{"compound": "wurtzite AlN", "space_group": "P63mc", "system": "C on Al's site, charge -1, C relaxed off the site, no free-carrier scattering, 1e20 defects/cm³, averaged over directions", "method": "r2SCAN + T-matrix and Boltzmann transport", "remark": "this method missed its lab check on dopants that give free carriers", "κ_lat at 300 K with the defects modeled as pure mass disorder [W m-1 K-1]": 300}
{"compound": "α-Al₂O₃", "system": "Au_Al defect, q = +2, defect density 1×10²⁰ cm⁻³, without phonon-carrier scattering, orientational average", "method": "HSE06 (partly with r2SCAN force constants) + T-matrix and Boltzmann transport", "remark": "the same calculation in r2SCAN missed its lab check on dopants that give free carriers; may not be converged in the phonon mesh", "κ_lat at 300 K with the defects modeled as pure mass disorder [W m-1 K-1]": 26.4}
{"compound": "3C-SiC", "system": "As_C defect, q = +1, without phonon-carrier scattering", "method": "HSE06 (partly with r2SCAN force constants) + T-matrix and Boltzmann transport", "remark": "the same calculation in r2SCAN missed its lab check on dopants that give free carriers; the defect's scattering is probably a little low; may not be converged in the phonon mesh", "κ_ph (T = 300 K, n_def = 1 × 10¹⁷ cm⁻³) [W m-1 K-1]": 538, "κ_L at 300 K with 1 × 10¹⁸ defects/cm³ [W m-1 K-1]": 514, "k_L (300 K, defect conc. 1e19 cm⁻³) [W m-1 K-1]": 412, "300 K lattice thermal conductivity at a defect density of 1E20 cm-3 [W m-1 K-1]": 228}
{"compound": "InP", "system": "Ag_In defect, 1E20 defects/cc, defect charge -2, free-carrier scattering off", "method": "PBEsol (partly with r2SCAN force constants) + T-matrix and Boltzmann transport", "remark": "the same calculation in r2SCAN missed its lab check on dopants that give free carriers; the change in the bonds probably reaches beyond the atoms calculated", "κ_lat at 300 K with the defects modeled as pure mass disorder [W m-1 K-1]": 50.4}